Computed values

Ti3 W1 in Cmmm; rev-vdW-DF2; average volume per atom 16 Å³ per atom